Computed values

magnesium antimonate (MgSb<sub>2</sub>O<sub>6</sub>) [P4<sub>2</sub>/mnm], (201) surface plane by r²SCAN → surface energy 1.57 J/m2
(010) Ca<sub>7</sub>Pd<sub>3</sub>O<sub>12</sub> surface [C2] by r²SCAN (remark: may be polar) → surface energy 1.15 J/m2